DFT results

[r2SCAN+rVV10] RbBr2Cl (R3m): distance to the next valence band = 0.00 eV
[r²SCAN] Li2PbGeSe4 (I-42m): distance to the next valence band = 0.23 eV
[r²SCAN] Zn2GeO4 (R-3): distance to the next valence band = 0.00 eV
[r²SCAN] Ga4CO4 (Cmc2_1): distance to the next valence band = 0.00 eV
[r2SCAN+rVV10] tetragonal LaBiOS2: distance to the next valence band = 0.00 eV
[r²SCAN] Y3CuGeSe7 (P6_3): distance to the next valence band = 0.00 eV
[r²SCAN] Ac2GeMoO8 (I-4): distance to the next valence band = 0.00 eV
[r²SCAN] Os2AsP3 (Pm): distance to the next valence band = 0.16 eV
[r²SCAN] Tl2Pt3SnS6 (P-3m1): distance to the next valence band = 0.00 eV
[r²SCAN] Li4PoO4 (Cmcm): distance to the next valence band = 0.62 eV
[r2SCAN+rVV10] Rb7O2Br3 (I4/mmm): distance to the next valence band = 0.00 eV
[r2SCAN+rVV10] (NH4)4(HTeOF3)(HTeSO5F3)(SO4) (P1): distance to the next valence band = 0.01 eV
[r2SCAN+rVV10] hexagonal P4O10: distance to the next valence band = 0.00 eV
[r²SCAN] Na2USiO6 (P4_2/m): distance to the next valence band = 0.00 eV
[r²SCAN] beta-SrCN2: distance to the next valence band = 0.00 eV
[r2SCAN+rVV10] C13H11BF2N2O (P-1): distance to the next valence band = 0.06 eV